Computed values

formula  symmetry  case  functional  Hf Bader charge (one atom, 4.0 Å from the defect center) [e]  O Bader charge (one atom, 4.1 Å from the defect center) [e]  O Bader charge (one atom, 5.6 Å from the defect center) [e]  Hf Bader charge (one atom, 5.7 Å from the defect center) [e]  Hf Bader charge (one atom, 5.9 Å from the defect center) [e]
monoclinic HfO₂  P2₁/c  aluminum-copper pair (Al(Hf)–Cuᵢ), in the q = -2 charge state  DFT-r2SCAN  2.57  -1.36  -1.30  2.63  2.64